Calculated properties

Compound  System  Method  Remark  Thermodynamic transition level ε(0/-1) relative to the 4H-SiC valence band maximum [eV]  Thermodynamic transition level ε(-1/-2) relative to the 4H-SiC valence band maximum [eV]
C on Si's site near the interface of nitrided SiO2 on the polar faces of 4H-SiC  0.7 Å into the 4H-SiC from interface 1, the Si face, (0001), of 4H-SiC against nitrided SiO2  HISS  one site in one model; a metastable level in HSE06; the same calculation in HSE06 missed its lab check  3.52  3.63